Simulation summary

amorphous ternary oxide containing indium and zinc in a mole ratio of 1 to 3, O atom (bonded to 1 In and 3 Zn; 3.80 Å from the defect) at an O vacancy (charge 0; the missing O was bonded to 3 In and 1 Zn; nearest metals In at 1.8 Å, In at 2.0 Å, Zn at 2.5 Å, In at 2.7 Å and In at 3.5 Å) by LAK on r2SCAN geometries (remark: such values missed their lab check; a learned potential made the glass; it may ionize in a larger cell) -> C_Q (e²qQ/h) of ¹⁷O 3.56 MHz
amorphous In-Zn oxide (In:Zn = 1:1), O atom (bonded to 4 In; 3.08 Å from the defect) at an O vacancy (charge +2; the missing O was bonded to 4 In; nearest metals In at 2.3 Å, In at 2.5 Å, In at 2.7 Å, In at 2.8 Å and Zn at 3.1 Å) by HSE06 on r2SCAN geometries (remark: such values missed their lab check; a learned potential made the glass; includes a lasting rearrangement of the glass) -> C_Q (e²qQ/h) of ¹⁷O 2.27 MHz
amorphous ternary oxide containing gallium and zinc in a mole ratio of 5 to 1, O atom (bonded to 3 Ga at 1.81 to 1.99 Å), defect-free, quenched sample 8 by r²SCAN (remark: such values missed their lab check; a learned potential made the glass) -> C_Q (e²qQ/h) of ¹⁷O 4.41 MHz, electric field gradient asymmetry parameter 0.77
melt-quenched amorphous InGaZnO4 (quench rate 3 K/ps), O atom (bonded to 1 In, 1 Ga and 1 Zn; 3.34 Å from the defect) at interstitial H (charge +1; as a hydroxyl; nearest metals Ga at 2.4 Å, Zn at 2.5 Å, In at 2.9 Å, Zn at 3.0 Å and Ga at 3.3 Å) by r²SCAN (remark: such values missed their lab check; a learned potential made the glass) -> C_Q (e²qQ/h) of ¹⁷O 3.37 MHz, electric field gradient asymmetry parameter 0.52
amorphous ternary oxide containing indium and gallium in a mole ratio of 1 to 5, O atom (bonded to 1 In and 2 Ga; 3.08 Å from the defect) at an O vacancy with two H 4.2 and 7.2 Å away (charge +2; as one H on metal and a hydroxyl; the missing O was bonded to 3 Ga; the metals nearest to the vacant site are Ga at 1.9 Å, Ga at 2.2 Å, Ga at 2.3 Å, Ga at 3.0 Å and Ga at 3.0 Å) by HSE06 on r2SCAN geometries (remark: such values missed their lab check; a learned potential made the glass) -> C_Q (e²qQ/h) of ¹⁷O 6.92 MHz
amorphous ternary oxide containing indium and gallium in a mole ratio of 1 to 2, O atom (bonded to 1 In and 3 Ga; 3.90 Å from the defect) at an O vacancy (charge 0; the missing O was bonded to 3 In and 1 Ga; nearest metals In at 1.7 Å, Ga at 2.1 Å, In at 2.3 Å, In at 2.4 Å and Ga at 3.0 Å) by LAK on r2SCAN geometries (remark: such values missed their lab check; a learned potential made the glass) -> C_Q (e²qQ/h) of ¹⁷O 3.46 MHz
amorphous phase of In-Ga-Zn-O with 1:4:1 cation stoichiometry, O atom (bonded to 3 Ga; 3.63 Å from the defect) at an O vacancy holding one H (charge +1; as H on metal; the missing O was bonded to 2 Ga; nearest metals Ga at 1.8 Å, Ga at 2.4 Å, Zn at 2.7 Å, Ga at 2.9 Å and Zn at 3.0 Å) by HSE06 on r2SCAN geometries (remark: such values missed their lab check; a learned potential made the glass) -> C_Q (e²qQ/h) of ¹⁷O 3.68 MHz
amorphous In-Ga-Zn oxide (In:Ga:Zn = 1:2:1), O atom (bonded to 1 In and 2 Ga; 2.17 Å from the defect) at interstitial H (charge -1; as H on metal; nearest metals In at 1.7 Å, Ga at 2.5 Å, Ga at 3.1 Å, Ga at 3.1 Å and In at 3.2 Å) by r²SCAN (remark: such values missed their lab check; a learned potential made the glass; usually not the lowest form at this charge) -> C_Q (e²qQ/h) of ¹⁷O 5.98 MHz, electric field gradient asymmetry parameter 0.67